Simulation summary

bare Si(100), with buckled dimers (p(2×2)), surface Si atom (bonded to 3 Si, and to C of the adsorbate; 0.5 Å below the adsorbate-free surface's top heavy atom) beside intact adsorbed W(CO)6, coverage 0.85 per nm² by r2SCAN+rVV10 (remark: at best metastable, as a reacted form is lower) → minimum bond distance r_min(Si–Si) 2.33 angstrom, longest Si–Si bond length 2.34 angstrom, substrate–adsorbate bond distance d(Si–C) 1.96 angstrom